HSE06 run on interstitial O near the monoclinic ZrO2(001)/amorphous SiO2 interface, 3.6 Å into the monoclinic ZrO2 from interface 1, bonded to 1 O + 3 Zr at charge +2, bonded to 3 Zr at charge -2 (remark: one site in one model; a metastable level; includes a wider rearrangement of the stack; the defect moves or rebonds away from this site; its depth differs with its charge; this method missed its lab check) finished: transition level above valence band of monoclinic ZrO2 (-1/-2) = 0.79 eV, transition level below conduction band of monoclinic ZrO2 (-1/-2) = 4.42 eV, transition level above valence band of amorphous SiO2 (-1/-2) = 1.34 eV, transition level below conduction band of amorphous SiO2 (-1/-2) = 6.13 eV